| Crystal | Space group | Case | Functional | Remark | Result |
|---|---|---|---|---|---|
| Cd6SSe2Te3 | C2/m | - | PET-MAD-S 1.6 (machine-learned potential) | - | E_form -0.52 eV atom⁻¹ |
| Ca3SbBrCl2 | P4/mmm | - | r2SCANh | - | computed direct gap E_g,dir 2.601 eV |
| Rb2ScSbSe4 | P2/m | - | DFT (r2SCAN) | - | bulk modulus 40 GPa |
| MoMnGaC | P-3m1 | - | DFT (r2SCAN) | - | polycrystalline transverse sound velocity 3.546 km/s; θ_D^el 508.8 K |
| XeF2 | I4/mmm | -0.75% uniaxial strain along [001] | DD-PBE0 | - | computed band gap E_g 7.22 eV |
| CH4N2O | Pnma | external pressure of 4 GPa | HSE06+BSE | - | electron–hole binding energy of the lowest direct excitonic state 1.763 eV; spectral position of the lowest-energy bright exciton 5.764 eV; n(589 nm) with excitonic effects 1.768 |
| TiNi2Si6 | P-3m1 | -1% biaxial strain in the (0001) plane | TASK | - | DOS within ~0.2 eV of E_F 0.301 states/eV per atom |
| SrPdFeAs2 | F222 | ε_[001] = +0.8%, uniaxial | DFT-LDA | - | net spin moment 0.00 μ_B/atom |
| BaSrInVO6 | F-43m | - | hybrid DFT (HSE06) | - | computed direct gap E_g,dir 3.208 eV |
| TaW5Mo4 | P4/mmm | +3% biaxial strain in the (001) plane | r2SCAN-L | - | reflectivity at 589 nm 57.89 %; optical constant n at 589 nm 3.854; k at 589 nm 3.612; optical constant n at 193 nm 0.998; k at 193 nm 3.007 |
| CaLaIr4As4 | P4/mmm | (001) biaxial strain, ε_∥ = +4.5%, ε_⊥ = 0 | DFT (r2SCAN) | - | ⟨d_NN⟩ 2.684 angstrom; distance from calcium to the closest atom in its first coordination shell 3.393 angstrom; longest Ca bond length in the first coordination shell 3.629 angstrom |
| Co3Si | P6_3/mmc | - | MACE-MPA-0 (machine-learned potential) | - | volume per atom 10.7 Å³ per atom |
| Pb3CdS2Se2 | R3m | - | hybrid DFT (HSE06) | - | computed direct gap E_g,dir 1.028 eV |
| Ca3Mn2O7 | I4/mmm | - | DFT (PBEsol) | not the ground state | net spin moment 0.50 μ_B/atom |
| La3CrReO9 | P-1 | - | PBE+U | - | largest local spin magnetic moment μ_spin 2.830 μ_B |
| Pd2Ge3 | P6_3/mmc | - | DFT (PBEsol) | - | volume per atom 17.3 Å³ per atom |